{"formula": "NbCo2Zn", "sg": "Fm-3m", "xc": "HSE06", "remark": "doubtful; without LO-TO splitting", "highest Γ-point phonon frequency [cm^-1]": 235}
{"formula": "PbMgSr₂S₄", "sg": "P2/m", "xc": "mBEEF", "heat of formation [eV per atom]": -1.65}
{"formula": "K2InH5", "sg": "P4/mmm", "xc": "PBEsol+D3(BJ)", "minimum optical phonon frequency ω_min at the Γ point (imaginary modes negative) [cm^-1]": 72.42}
{"formula": "Sr₄GeSe₅", "sg": "I4", "case": "on the lattice of Ca4GeSe5", "xc": "r2SCAN", "calculated lowest direct bandgap [eV]": 2.490}